1. gas-phase ion-pair formation e⁻ + VHEt3 → VHEt2⁺ (rearranged) + C2H5⁻ + e⁻: B2GP-PLYP-D3(BJ)//ωB97X-D3(BJ) (remark: not checked against measurements; a ground state's spin is unsure) thermochemical reaction threshold ΔE(0 K) 8.83 eV
2. gas-phase dissociative electron attachment e⁻ + CrO2(NMe2)2 → CrO(NMe2)2 + O⁻: r2SCAN-D4//ωB97X-D3(BJ) (remark: not checked against measurements; the double hybrid and the other functionals disagree) thermochemical reaction threshold ΔE(0 K) 4.24 eV
3. gas-phase dissociative ionization e⁻ + YCl3(NHMe2) → YCl2(NHMe2) + Cl⁺ + 2 e⁻: CCSD(T)//ωB97X-D3(BJ) (remark: not checked against measurements) thermochemical reaction threshold ΔE(0 K) 18.64 eV
4. gas-phase dissociative ionization e⁻ + ScEt2(NH2) → ScEt(NH2)⁺ (rearranged) + C2H5 + 2 e⁻: ωB97M-V//ωB97X-D3(BJ) (remark: not checked against measurements) thermochemical reaction threshold ΔE(0 K) 8.33 eV
5. gas-phase dissociative ionization e⁻ + Cu(nacnac)(C2H4) → Cu(C2H4) + nacnac⁺ (rearranged) + 2 e⁻, nacnac: N,N'-dimethyl-2,4-pentanediiminato: PBE0-D3(BJ)//ωB97X-D3(BJ) (remark: not checked against measurements) thermochemical reaction threshold ΔE(0 K) 8.91 eV
6. the gas-phase dissociative electron attachment e⁻ + YCl2(NMe2) → YCl2⁻ + NMe2: B2GP-PLYP-D3(BJ)//ωB97X-D3(BJ) (remark: not checked against measurements) thermochemical reaction threshold ΔE(0 K) 2.27 eV
7. gas-phase dissociative ionization e⁻ + GeMe3(O2CH) → GeMe3 + O2CH⁺ (rearranged) + 2 e⁻: CCSD(T)//ωB97X-D3(BJ) (remark: not checked against measurements) thermochemical reaction threshold ΔE(0 K) 12.17 eV
8. gas-phase dissociative ionization e⁻ + CrCpF → CrF + Cp⁺ + 2 e⁻: ωB97M-V//ωB97X-D3(BJ) (remark: not checked against measurements) thermochemical reaction threshold ΔE(0 K) 11.53 eV
9. gas-phase dissociative electron attachment e⁻ + BMe2(dmae) → BMe(dmae)⁻ (rearranged) + CH3, dmae: 2-dimethylaminoethoxo: B2GP-PLYP-D3(BJ)//ωB97X-D3(BJ) (remark: not checked against measurements) thermochemical reaction threshold ΔE(0 K) 4.32 eV
10. gas-phase dissociative ionization e⁻ + Me2S2 → SMe⁺ (rearranged) + SMe + 2 e⁻, parent molecule: dimethyl disulfide: CCSD(T)//ωB97X-D3(BJ) (remark: not checked against measurements) thermochemical reaction threshold ΔE(0 K) 10.57 eV
11. gas-phase dissociative electron attachment e⁻ + In(OH)(Me-amd)2 → In(Me-amd)2 + OH⁻, Me-amd: N,N'-dimethylacetamidinato: B2GP-PLYP-D3(BJ)//ωB97X-D3(BJ) (remark: not checked against measurements) thermochemical reaction threshold ΔE(0 K) 2.19 eV
12. gas-phase dissociative electron attachment e⁻ + W(O)Et4 → W(O)Et3 + C2H5⁻: B2GP-PLYP-D3(BJ)//ωB97X-D3(BJ) (remark: not checked against measurements) thermochemical reaction threshold ΔE(0 K) 2.26 eV
13. gas-phase ion-pair formation e⁻ + MgCl(OtBu) → Mg(OtBu)⁺ (rearranged) + Cl⁻ + e⁻: CCSD(T)//ωB97X-D3(BJ) (remark: not checked against measurements) thermochemical reaction threshold ΔE(0 K) 8.35 eV
14. the gas-phase dissociative ionization e⁻ + MnEt(CO)4 → MnEt(CO)3⁺ (rearranged) + CO + 2 e⁻: PBE0-D3(BJ)//ωB97X-D3(BJ) (remark: not checked against measurements; a ground state's spin is unsure) thermochemical reaction threshold ΔE(0 K) 8.81 eV
15. gas-phase dissociative ionization e⁻ + GaMe(SMe) → GaMe + SMe⁺ (rearranged) + 2 e⁻: B2GP-PLYP-D3(BJ)//ωB97X-D3(BJ) (remark: not checked against measurements) thermochemical reaction threshold ΔE(0 K) 9.76 eV
16. gas-phase dissociative electron attachment e⁻ + LaPhCl2 → LaCl2 + Ph⁻: r2SCAN-D4//ωB97X-D3(BJ) (remark: not checked against measurements) thermochemical reaction threshold ΔE(0 K) 2.28 eV
17. gas-phase dissociative ionization e⁻ + NbF4(OtBu) → NbF3(OtBu) + F⁺ + 2 e⁻: ωB97M-V//ωB97X-D3(BJ) (remark: not checked against measurements) thermochemical reaction threshold ΔE(0 K) 22.80 eV
18. the gas-phase dissociative ionization e⁻ + LaCl2(NHtBu) → LaCl(NHtBu) + Cl⁺ + 2 e⁻: ωB97M-V//ωB97X-D3(BJ) (remark: not checked against measurements) thermochemical reaction threshold ΔE(0 K) 18.42 eV
19. gas-phase dissociative ionization e⁻ + Sb(NMe2)2 → Sb(NMe2) + NMe2⁺ (rearranged) + 2 e⁻: ωB97M-V//ωB97X-D3(BJ) (remark: not checked against measurements; a ground state's spin is unsure) thermochemical reaction threshold ΔE(0 K) 7.83 eV
20. gas-phase dissociative electron attachment e⁻ + Hf(NHtBu)(OMe)3 → Hf(OMe)3⁻ + NHtBu: B2GP-PLYP-D3(BJ)//ωB97X-D3(BJ) (remark: not checked against measurements) thermochemical reaction threshold ΔE(0 K) 4.01 eV
21. dissociative ionization of SiF3(hmds) in the gas phase forming the SiF3⁺ fragment ion, neutral bis(trimethylsilyl)amido and 2 electrons, hmds: bis(trimethylsilyl)amido: B2GP-PLYP-D3(BJ)//ωB97X-D3(BJ) (remark: not checked against measurements) thermochemical reaction threshold ΔE(0 K) 14.51 eV
22. gas-phase ion-pair formation e⁻ + P(NHMe)3 → P(NHMe)2⁺ + NHMe⁻ + e⁻: B2GP-PLYP-D3(BJ)//ωB97X-D3(BJ) (remark: not checked against measurements) thermochemical reaction threshold ΔE(0 K) 8.34 eV
23. dissociative electron capture by isolated Nb(tBu)Cl4 molecules forming NbCl4⁻ plus the tert-butyl radical: B2GP-PLYP-D3(BJ)//ωB97X-D3(BJ) (remark: not checked against measurements) thermochemical reaction threshold ΔE(0 K) -1.10 eV
24. gas-phase dissociative electron attachment e⁻ + YH(NEtMe)2 → Y(NEtMe)2 + H⁻: ωB97M-V//ωB97X-D3(BJ) (remark: not checked against measurements) thermochemical reaction threshold ΔE(0 K) 2.41 eV
25. gas-phase dissociative electron attachment e⁻ + AlCl3(NMe3) → AlCl2(NMe3)⁻ + Cl: CCSD(T)//ωB97X-D3(BJ) (remark: not checked against measurements) thermochemical reaction threshold ΔE(0 K) 4.19 eV
26. the gas-phase dissociative electron attachment e⁻ + BPhCl2 → BPhCl⁻ + Cl: CCSD(T)//ωB97X-D3(BJ) (remark: not checked against measurements; a ground state's spin is unsure) thermochemical reaction threshold ΔE(0 K) 4.33 eV
27. gas-phase electron-impact dissociative ionization of Pt(CO)2·THF to neutral Pt(CO)2 + THF⁺, with 2 electrons outgoing, thf: tetrahydrofuran: B2GP-PLYP-D3(BJ)//ωB97X-D3(BJ) (remark: not checked against measurements) thermochemical reaction threshold ΔE(0 K) 9.71 eV
28. dissociative electron attachment to GeFN(SiMe3)2 in the gas phase yielding neutral GeF and the N(SiMe3)2⁻ anion, hmds: bis(trimethylsilyl)amido: ωB97M-V//ωB97X-D3(BJ) (remark: not checked against measurements) thermochemical reaction threshold ΔE(0 K) 1.43 eV
29. gas-phase ion-pair formation e⁻ + Sn(NMe2)4 → Sn(NMe2)3⁻ + NMe2⁺ (rearranged) + e⁻: ωB97M-V//ωB97X-D3(BJ) (remark: not checked against measurements) thermochemical reaction threshold ΔE(0 K) 5.87 eV
30. gas-phase ion-pair formation e⁻ + HfF(NMe2)3 → HfF(NMe2)2⁻ + NMe2⁺ (rearranged) + e⁻: PBE0-D3(BJ)//ωB97X-D3(BJ) (remark: not checked against measurements) thermochemical reaction threshold ΔE(0 K) 9.51 eV
31. gas-phase ion-pair formation e⁻ + CrO2(OiPr)2 → CrO(OiPr)2⁺ + O⁻ + e⁻: ωB97M-V//ωB97X-D3(BJ) (remark: not checked against measurements; the double hybrid and the other functionals disagree) thermochemical reaction threshold ΔE(0 K) 10.79 eV
32. gas-phase dissociative ionization e⁻ + Pt(vtms)(CO)2 → Pt(vtms)(CO) + CO⁺ + 2 e⁻, vtms: vinyltrimethylsilane: r2SCAN-D4//ωB97X-D3(BJ) (remark: not checked against measurements) thermochemical reaction threshold ΔE(0 K) 15.41 eV